Simulation summary

Q: What does r2SCAN + Boltzmann transport with a constant mean free path give for ThSi2-type YSi2 (space group I41/amd) (r2SCAN structure) (remark: not checked against measurements)?
A: The orbital contribution to the transverse MR ratio (3-axis avg., B·λ = 100 T·nm) is 2.1 %, the orbital contribution to the transverse MR ratio (3-axis avg., B·λ = 1000 T·nm) is 66 %, the ordinary (orbital) longitudinal magnetoresistance averaged over three axes at a field–mean-free-path product of 100 T nm is 1.4 % and the ordinary (orbital) longitudinal magnetoresistance averaged over three axes at a field–mean-free-path product of 1000 T nm is 28 %.

Task: estimate the DFT-LDA result for the P21/c phase of ZrO₂ (in-plane lattice fixed to the polar phase's (001) plane at +1% biaxial strain, most stable orientation of this phase) (remark: not checked against measurements).
Answer: direction-averaged clamped-strain static permittivity 20.1, static permittivity normal to the film at fixed strain, with its long axis along the film's normal and its twofold axis in the film's plane 16.4, orientationally averaged ε_∞ 5.33, lowest principal static κ at fixed strain 16.2, intermediate principal clamped static permittivity ε^S 21.4 and ε_max^S (static, largest principal value) 22.8

Task: estimate the r2SCAN+rVV10 result for polar orthorhombic (Pca21) ZrO2 with Bi on 12.5% of the cation sites and compensating vacancies on 3.12% of the O sites (stress-free, one quasi-random Zr28Bi4O62 cell, single domain, axis 1 the long one and 3 along the polarization as counted from fluorite) (remark: not checked against measurements; uncertain, as one strain is very soft).
Answer: piezoelectric coefficient d33 -3.9 pm/V, piezoelectric coefficient d31 -4.3 pm/V, piezoelectric coefficient d32 -4.9 pm/V, piezoelectric coefficient d15 -11.4 pm/V and piezoelectric coefficient d24 9.3 pm/V

Q: What does r2SCAN on r2SCAN+rVV10 geometries give for the reaction Si-C + HF → Si-F + H-C of one molecule with one Si-C bond in a-SiCN:H (21 at.% H, Si₄₆N₃₂C₂₆H₂₈) (attack at Si in 4-fold C coordination, breaking a typical 1.88 Å bond to C, which has 1 H and 3 Si nearest neighbors and bond angles of 92°, 113° and 137° with that bond) (remark: not checked against measurements; the glass is a bond-switching model; this glass's gap and easiest reactions may be those of defects)?
A: The pre-reaction complex (PRC) formation energy from the free gas molecule and the empty glass host is 0.04 eV.

Task: estimate the ωB97M(2)//PBE0-D3(BJ) result for the gas-phase reaction GeH3(hmds) → GeH3 + hmds (hmds: bis(trimethylsilyl)amido) (remark: not checked against measurements).
Answer: DH_298 (bond dissociation enthalpy) 379.1 kJ mol⁻¹

Task: estimate the CCSD(T)//ωB97X-D3(BJ) result for the gas-phase dissociation NiCl2(C2H4) → NiCl(C2H4) + Cl (remark: not checked against measurements).
Answer: bond dissociation energy at 0 K 2.50 eV

Task: estimate the PBEsol + Landauer transport result for an O atom in an interstitial site of the asymmetric 70° (10 6̄ 4̄ 1)/(8 6̄ 2̄ 9̄) GB in hcp Ru (137 sites prescreened with a machine-learned potential, this one at rank 130 from the most stable, 0.99 solute atoms per square nanometre) (remark: the same calculation in r2SCAN missed its lab check on pure metals' clean boundaries).
Answer: ΔRA relative to the clean boundary 0.018 fΩ m², specific resistance 0.780 fΩ m², average probability that an electron coming from the (10 6̄ 4̄ 1) grain is reflected 52.2 %, average probability that an electron coming from the (8 6̄ 2̄ 9̄) grain is reflected 58.0 % and Landauer conductance per unit cross-sectional area 0.7056 ×10¹⁵ S/m²

Q: What does r2SCAN meta-GGA give for interstitial B at the coherent twin boundary on (112) in W (space group Im-3m)?
A: The Bader charge on B at the most stable fault site is -1.29 e, the d_min(B–X) at the minimum-energy site in the fault, X = any neighbouring atom is 2.078 Å, the QTAIM charge of B at a site remote from the fault is -1.30 e, the shortest bond length of B in the bulk-like region away from the fault is 1.978 Å and the ΔV_rel at a site remote from the fault plane is 9.5 Å³.

Q: What does optB88-vdW//rev-vdW-DF2 give for the reaction Ru(Me-amd)2(CO)2* → Ru(Me-amd)2(CO)* + CO* on Al-terminated RuAl(100) (Me-amd: N,N'-dimethylacetamidinate) (remark: this method puts whole depositions too far uphill)?
A: The energy of reaction with all species adsorbed separately is -2.14 eV.

Q: What does r2SCAN+rVV10 give for one NO molecule in a-SiOCN containing 11 at.% H (Si₄₀O₄₀N₁₈C₁₀H₁₄ cell) (most stable site in a single supercell, center 2.84 Å from the nearest unperturbed host atom, shortest guest–host distance d(O–H) = 2.57 Å, static) (remark: the glass is a bond-switching model; the search can miss sites where the gas takes an electron or reacts)?
A: The net AIM charge on the molecule is -0.02 e, the spin population on the molecule normalised to that of the free molecule is 0.99, the bond length of the molecule is 1.165 Å, the maximum atomic displacement of the glass is 0.05 Å and the glass deformation energy E_def is 0.00 eV.

Task: estimate the DFT (PBEsol) result for the band of the O-H stretch of hydrogen-bonded OH bonded to two Hf (2 modes per cell) at the reacting site before the step O-H* + HfCl4 → O-HfCl3* + HCl on hydroxylated m-HfO₂(1̄11) with 2.3 terminal and 2.3 bridging OH groups per nm² (1.3 nm² per periodic cell) (remark: not checked against measurements).
Answer: I_IR per cell (E ⊥ surface) 92 km/mol

Task: estimate the ωB97X-D3(BJ) result for gaseous Ti(O)H⁻ (triplet, anion of: hydridooxotitanium).
Answer: internuclear separation R(Ti–O) 1.648 Å, internuclear separation R(Ti–H) 1.866 Å and angle between the Ti–H and Ti–O bonds 120 deg